compound & system & functional & remark & result \\
\hline
(0001)-oriented crystalline SiO$_2$ (α-quartz) with 9.7 geminal surface hydroxyls per nm² & C atom (in C12H33N4Zr; bonded to 3 H and N; one of 4 alike) of reacted Zr(NEtMe)4 (turned into C12H33N4Zr (with H from the slab, on O)), surface concentration Γ = 0.70 nm⁻² & r2SCAN ΔSCF on r2SCAN+rVV10 geometries & not checked against measurements; other products may be lower & C 1s binding energy shift relative to C bonded to 3 H and N in gas-phase TEMAZ -0.04 eV; initial-state part of the C 1s shift (relative to C bonded to 3 H and N in gaseous Zr(NEtMe)4) 0.54 eV; final-state (screening) part of the C 1s shift (relative to C bonded to 3 H and N in gaseous Zr(NEtMe)4) -0.58 eV \\
amorphous HfO2 with 6.7 OH per nm² & C atom (in C4H10Al; bonded to 3 H and C; one of 2 alike) of the adsorbed product of the step O-H* + AlEt3 → O-AlEt2* + C2H6, coverage 0.84 per nm² & r2SCAN ΔSCF on r2SCAN+rVV10 geometries & not checked against measurements; one small patch, and a learned potential made the glass; the product may have lower forms & C 1s chemical shift ΔE$_b$ against C with 3 H and one C as neighbours in a free triethylaluminium (TEAl) molecule -1.48 eV; initial-state part of the C 1s shift (relative to C bonded to 3 H and C in gaseous AlEt3) -0.68 eV; final-state (screening) part of the C 1s shift (relative to C bonded to 3 H and C in gaseous AlEt3) -0.80 eV \\
O(2×2)/Ru(0001) surface with hcp-site O at 1/4 ML coverage & C atom (bonded to 3 H and C; one of 2 alike) of intact adsorbed Ru(EtCp)2, surface concentration Γ = 0.99 nm⁻² & RPBE ΔSCF on r2SCAN+rVV10 geometries & not checked against measurements; the hole is probably overscreened in this small cell & core-level C 1s binding-energy shift (relative to C bonded to 3 H and C in gaseous Ru(EtCp)2, after adding the adsorbate-free surface's work function) -0.24 eV \\
amorphous Al$_2$O$_3$ surface at a coverage of 7.2 OH per nm² & C atom (in CH3Cl2Si; bonded to 3 H and Si) of reacted SiMeCl3 (split into CH3Cl2Si (on O) and Cl (with no bond to the surface)), surface concentration Γ = 0.90 nm⁻² & r2SCAN ΔSCF on r2SCAN+rVV10 geometries & not checked against measurements; one small patch, and a learned potential made the glass; the surface is metastable, as it has a lower form; other products may be lower & core-level C 1s binding-energy shift (relative to C bonded to 3 H and Si in gaseous SiMeCl3) -1.32 eV; initial-state part of the C 1s shift (relative to C bonded to 3 H and Si in gaseous SiMeCl3) -0.52 eV; final-state (screening) part of the C 1s shift (relative to C bonded to 3 H and Si in gaseous SiMeCl3) -0.80 eV \\
AlN(0001) surface with 3/4 of the topmost Al atoms terminated by NH$_2$ and the remaining 1/4 by NH$_3$ & C atom (bonded to 3 H and C; one of 2 alike) of intact adsorbed AlMe2(OiPr), surface concentration Γ = 1.00 nm⁻² & r2SCAN ΔSCF on r2SCAN+rVV10 geometries & not checked against measurements; the slab has an unscreened polarization field & C 1s CLS (zero at C attached to 3 H and C in gas-phase Me2AlOiPr) -1.48 eV; initial-state part of the C 1s shift (relative to C bonded to 3 H and C in gaseous AlMe2(OiPr)) -0.50 eV; final-state (screening) part of the C 1s shift (relative to C bonded to 3 H and C in gaseous AlMe2(OiPr)) -0.98 eV \\
Mo(110)-(2×1) with 0.5 ML of O in threefold hollow sites & C atom (bonded to 2 H, C and Zn, and to Mo of the surface) of intact adsorbed ZnEt2, surface concentration Γ = 0.89 nm⁻² & RPBE ΔSCF on r2SCAN+rVV10 geometries & not checked against measurements; at best metastable, as a reacted form is lower & core-level C 1s binding-energy shift (relative to C bonded to 2 H, C and Zn in gaseous ZnEt2, after adding the adsorbate-free surface's work function) -1.16 eV \\
Si(111), with one H on each top Si atom & C atom (in C9H24HfN3; bonded to 2 H, N and C; one of 3 alike) of the adsorbed product of the step Si-H* + Hf(NEtMe)4 → Si-Hf(NEtMe)3* + HNEtMe, coverage 0.87 per nm² & PBEsol ΔSCF on r2SCAN+rVV10 geometries & not checked against measurements; the product may have lower forms & C 1s core-level shift with respect to C bound to 2 H, N and C in gaseous TEMAH 0.04 eV \\
4H-SiC/SiO$_2$ heterostructure formed on the polar faces (model no. 3) & C atom (bonded to 1 F at 1.43 Å and 3 Si at 1.89 to 1.91 Å; bonded to the added F; 0.7 Å into the 4H-SiC from the interface at the C face (000-1) of 4H-SiC) at a C dangling bond (backed by three Si) with added F (charge 0; at the interface at the C face (000-1) of 4H-SiC) in a stack & PBEsol ΔSCF on HSE06 geometries & atoms' shifts narrowly missed their lab check; one small model of the interface & shift in the carbon 1s core-electron binding energy from its mean inside the pristine 4H-SiC 2.07 eV; C 1s ΔBE (initial-state part, ref. mean BE inside 4H-SiC without the defect) 1.72 eV; final-state contribution to the C 1s core-level shift relative to the mean line inside defect-free 4H-SiC 0.35 eV \\
clean RuAl(110) & C atom (in C8H12Pt; bonded to 2 H and Pt, and to Ru of the surface) of reacted Pt(MeCp)Me3 (split into C8H12Pt (on Al and Ru), CH3 (on Al and Ru) and H (on Ru)), surface concentration Γ = 1.00 nm⁻² & r2SCAN ΔSCF on r2SCAN+rVV10 geometries & not checked against measurements; other products may be lower & C 1s BE shift (adsorbate-free surface WF added, ref. C bonded to 3 H and Pt in MeCpPtMe3 gas) -1.14 eV; initial-state part of the C 1s shift (relative to C bonded to 3 H and Pt in gaseous Pt(MeCp)Me3, after adding the adsorbate-free surface's work function) 1.84 eV; final-state (screening) part of the C 1s shift (relative to C bonded to 3 H and Pt in gaseous Pt(MeCp)Me3, after adding the adsorbate-free surface's work function) -2.98 eV \\